interstitial O near the interface of SiO2 on the polar faces of 4H-SiC, 2.2 Å into the 4H-SiC from interface 2, the C face, (000-1), of 4H-SiC against SiO2, bonded to 3 Si at charge +2, bonded to 1 C + 2 Si at charge -2 by HISS (remark: one site in one model; a metastable level in HSE06; involves a charge that breaks a bond of the interface's own; the same calculation in HSE06 missed its lab check) -> transition level above valence band of 4H-SiC (0/-1) 3.29 eV, transition level above valence band of 4H-SiC (-1/-2) 3.44 eV